With r2SCAN+rVV10, we obtain for PbSn$_3$S$_4$ (lead tin sulfide) (R3) (spin polarization neglected) a formation energy of -0.52 eV/atom.
Calculations on HfSn$_3$O$_5$ (hafnium tin oxide) (P2$_1$/c) with r2SCAN+rVV10 yield a net magnetic moment of 0.00 μB/atom.
Calculations on LiMg$_7$Fe$_6$Te$_{14}$ (lithium magnesium iron telluride) (P$\bar{3}$) with r²SCAN yield a shear modulus of 18 GPa and a Young's modulus of 49 GPa.
With r²SCAN, we obtain for bismuth oxide (Bi$_2$O$_3$) (P6$_2$) a density of 6.96 g/cm³, an energy above competing phases of 174 meV/atom and a cohesive energy of 3.73 eV/atom. In experiments on Bi2O3 (P21/c), the cohesive energy is 3.5977 eV per atom (298 K, standard enthalpy of atomisation). In experiments on Bi2O3 (α, P21/c), the density is 9.2 g/cm³ (directly measured density).
With r²SCAN, we obtain for SrIr$_5$Ge$_3$ (strontium iridium germanide) (P2$_1$/m) a density of 14.16 g/cm³, an energy above competing phases of 77 meV/atom, a cohesive energy of 5.85 eV/atom and a states at Fermi level of 0.40 per eV per atom.
With r²SCAN, we obtain for Tb3Fe2Si3 (Cmcm) a density of 7.35 g/cm³, an energy above competing phases of 43 meV/atom and a states at Fermi level of 0.60 per eV per atom.
Calculations on Cu3ZnO4 (P-1) with r²SCAN yield a formation energy of -0.93 eV/atom.
With r²SCAN, we obtain for SrZr$_2$VN$_5$ (strontium zirconium vanadium nitride) (Cmc2$_1$) a density of 5.27 g/cm³, an energy above competing phases of 97 meV/atom and a cohesive energy of 6.09 eV/atom.
With r²SCAN, we obtain for MgGaAlO$_4$ (magnesium gallium aluminum oxide) (P4$_1$22) a theoretical band gap of 4.85 eV.
With r²SCAN, we obtain for Zr$_2$MoAl intermetallic (Fm$\bar{3}$m) a density of 6.62 g/cm³, an energy above competing phases of 87 meV/atom, a cohesive energy of 5.41 eV/atom and a states at Fermi level of 0.60 per eV per atom.
With r2SCAN+U+rVV10, we obtain for FeReF$_7$ (iron rhenium fluoride) (C222$_1$) a largest atomic moment of 3.76 μB, a magnetisation of 0.00 T, a size of the spin polarisation at Fermi level of 0.00 % and a lead of parallel spins over the best other order of -78 meV per magnetic atom.
With r²SCAN, we obtain for the (20$\bar{2}$1) surface plane of FeRu intermetallic (P$\bar{6}$m2) a surface energy of 2.66 J/m2.
With r2SCAN+rVV10, we obtain for GeTa$_2$O$_7$ (C2/c) a volume of 10.9 Å³/atom.
Calculations on Sr2ZnGeS5 (P21/c) with r²SCAN yield a net magnetic moment of 0.00 μB/atom.
With r2SCAN+rVV10, we obtain for BiSi$_2$O$_4$ (C2) a volume of 17.3 Å³/atom.
Calculations on Nb$_3$CrSb$_8$ (niobium chromium antimonide) (Pm) with r²SCAN yield a density of 7.93 g/cm³, an energy above competing phases of 64 meV/atom, a cohesive energy of 3.80 eV/atom and a states at Fermi level of 0.18 per eV per atom.